Calculated properties

Calculations on a bilayer of WSiGeN4 (N-Si-N-W-N-Ge-N from the bottom) with its upper layer shifted 5/6 of the cell's long diagonal from AbBcBbA AbBcBbA stacking (sites lettered from the bottom, anions in capitals, AbBcBbA BcCaCcB is at 1/3) with r2SCAN+rVV10 (remark: not checked against measurements) yield a ΔE w.r.t. AbBcBbA BcCaCcB stacking of 40.97 meV per unit cell, an interlayer distance between facing atomic planes of 3.198 Å and a Δφ (electrostatic potential in vacuum, above minus below) of -1026.1 mV.

Calculations on a MoSi<sub>2</sub>N<sub>4</sub> homobilayer, layers parallel, in the stacking midway between AbBcBbA BcCaCcB and AbBcBbA CaAbAaC (strain: -4% biaxial, stacking order: bottom → top, anions: uppercase) with rev-vdW-DF2 (remark: not checked against measurements) yield a ΔE w.r.t. AbBcBbA BcCaCcB stacking of 8.27 meV per unit cell and an interlayer distance between facing atomic planes of 3.054 Å.

Calculations on a bilayer of MoSiGeN4 (N-Si-N-Mo-N-Ge-N from the bottom) on WSi2N4 in AbBcBbA AbBcBbA stacking (bottom-up stacking notation, uppercase anions, strained into a commensurate 1×1 cell) with LDA (remark: not checked against measurements) yield a ΔE w.r.t. AbBcBbA BcCaCcB stacking of 44.40 meV per unit cell, an interlayer distance between facing atomic planes of 3.641 Å and a Δφ (electrostatic potential in vacuum, above minus below) of -563.2 mV.